DFT results

Crystal, Symmetry, Case, Theory, Result
TaMoCSi, R3m, -, DFT-r2SCAN, DOS within ~0.2 eV of EF 0.771 states/eV per atom; average vF 3.936 10⁵ m/s
dicesium chromium tetrachloride, #139, +1% biaxial strain in the (001) plane, DFT-PBEsol, strain perpendicular to the (001) plane -0.551 %